Crystal; Space group; Case; Method; Result
Ta2ZrC3; #15; -; rMS-RPBEl; near-Fermi-level density of states (DOS, window half-width ≈ 0.4 eV) 0.281 states/eV per atom
Co3RhN; #221; neutral Co-on-Rh antisite (Co_Rh), 40-atom supercell, referenced to the pure elements; PBEsol; defect formation energy -0.1 eV